Simulation summary

formula  case  functional  remark  surface stress component parallel to the 5.01 Å lattice vector (positive = tensile) [N/m]  surface stress in the in-plane direction orthogonal to the 5.01 Å edge of the surface cell (positive values tensile) [N/m]  absolute shear surface stress along the 5.01 Å lattice vector [N/m]
isolated slab with 6 metal-atom layers built from bulk ferroelectric Pca21 HfO2 in the (101) orientation  polar axis c, with 3 H2O taken up on each face and 1 × (H⁺ taken off on the positive face and H⁺ added on the negative face) per 36 Å² cell  r2SCAN+rVV10  not checked against measurements  0.54  0.92  0.78